At the HSEsol level, a nanosheet of Zr2TiS3Se3 in Cm, #8 (2 layers) shows an ionization potential of 6.20 eV.
According to HSE12, a (100) slab of Cs2NbSeCl5 in I4mm, #107 (3.6 Å film) has an ionization potential of 6.99 eV.
According to WC, a (100) slab of BeCd3Te4 in I-42m, #121 (15.7 Å film) has an ionization potential of 5.36 eV.
According to PBEsol+U, a (001) slab of scheelite scandium vanadate (10.5 Å film) has an ionization potential of 7.73 eV.